According to PBEsol, the (11-20) surface of Ga2Al2P3As (P3m1) (9.7 Å film) has an ionization energy of 5.53 eV. At the HSE06 level, the Mg2Sn2GeO8(100) surface (C2/m, No. 12) (5.0 Å thin film) shows an ionization energy of 8.17 eV. At the vdW-DF-cx level, the Cs2OsO2F4(010) surface (C2/m, No. 12) (12.6 Å thin film) shows an ionization energy of 4.37 eV. At the HISS level, the FrRuF6(11-20) surface (R-3m, No. 166) (12.2 Å thin film) shows an ionization energy of 10.56 eV. According to HSE06, a two-dimensional crystal of FeTa2S6 (C2/m, No. 12) (2 ML) has an ionization energy of 6.00 eV. According to r2SCAN, the BaHAt(100) surface (P4/nmm, No. 129) (7.1 Å thin film) has an ionization energy of 4.84 eV. At the WC level, the Zn2STe(11-20) surface (R3m, No. 160) (8.1 Å thin film) shows an ionization energy of 5.54 eV. At the PBEsol level, the (100) surface of BaBF5 (Pmn21) (5.0 Å film) shows an ionization energy of 9.05 eV. At the r2SCAN level, the (110) surface of Cs2Te3 (Cmc21) (6.9 Å film) shows an ionization energy of 4.10 eV. At the r2SCAN level, the TlBr(10-10) surface (P63/mmc, No. 194) (11.6 Å thin film) shows an ionization energy of 5.14 eV. At the HISS level, the (100) surface of SrGaAlSe4 (P4/nbm) (3.8 Å film) shows an ionization energy of 6.67 eV. At the HISS level, the (11-20) surface of GaAl4N2As3 (R3m) (7.3 Å film) (remark: doubtful: the cells may differ in a second way, such as a distortion that only some of them made, so their differences needn't come from the stated change) shows an ionization energy of 5.72 eV. At the LDA+U level, a P dopant on a Se site (site 3 of 4) in a sheet of VPtSe4 (doped with 12.5% phosphorus) shows an ionization energy of 5.23 eV. At the HSE06 level, the (100) surface of MgHgTe2 (Pmn21) (6.9 Å film) shows an ionization energy of 5.74 eV. At the r2SCAN+D3(BJ)-ATM level, a two-dimensional crystal of Mo3S2Se4 (remark: doubtful) shows an ionization energy of 5.51 eV. At the PBEsol level, the Sr2OPo(100) surface (P4/nmm, No. 129) (9.6 Å thin film) shows an ionization energy of 3.65 eV. According to r2SCAN+SOC, the (010) surface of CdHg4ZnS6 (Cm) (6.1 Å film) has an ionization energy of 5.92 eV. According to r2SCAN+SOC, the (11-20) surface of W2MoSiC4 (P3m1) (4.7 Å film) has an ionization energy of 4.65 eV. According to TASK, the InBiTe2(11-20) surface (R3m, No. 160) (8.8 Å thin film) has an ionization energy of 4.56 eV. At the r2SCAN+SOC level, the Zn3S2Se(110) surface (Cmc21, No. 36) (7.6 Å thin film) shows an ionization energy of 6.30 eV. At the LDA level, a two-dimensional crystal of KSnFI2 (P21/m, No. 11) (2 ML) shows an ionization energy of 5.70 eV. According to r2SCAN, the ScAgF4(010) surface (P21/c, No. 14) (10.3 Å thin film) has an ionization energy of 6.69 eV. According to revTPSS, the (100) surface of LiMgBN2 (I-4m2) (11.3 Å film) has an ionization energy of 4.76 eV. According to MGGAC, the In4AlP5(100) surface (I-4m2, No. 119) (8.2 Å thin film) has an ionization energy of 5.89 eV.